Computed values

NaSbTi2O6 (No. 12) was studied in HSE06, where its calculated minimum direct band gap equals 3.149 eV.
RbLiCaSe2 (No. 119) was studied in PET-OMAD-S (machine-learned potential), where its lowest optical phonon frequency at Γ (imaginary shown as negative) equals 30.36 1/cm.
LuScSe2 (No. 160) was studied in HSE06, where its lowest optical phonon frequency at Γ (imaginary shown as negative) equals 124.6 1/cm.
CsGaPH (P3m1) was studied in AFQMC, where its crystal binding energy relative to isolated atoms equals 2.854 eV per atom.